Computed values

* Rh(CH2CHCH2)(CH2CHCH) adsorbed on the mixed aluminum/rhodium-terminated (110) face of RhAl already covered with 3.0 iodine atoms per square nanometer, periodic surface cell of 1.01 square nanometres: rev-vdW-DF2 shortest Rh-Al distance (adsorbate Rh, surface Al) 2.38 Å, shortest Rh_ads–Rh_surf distance 2.73 Å, shortest C-Rh distance (adsorbate C, surface Rh) 2.13 Å, longest intra-adsorbate Rh-C bond length 2.34 Å, max. C-C bond length (adsorbate) 1.46 Å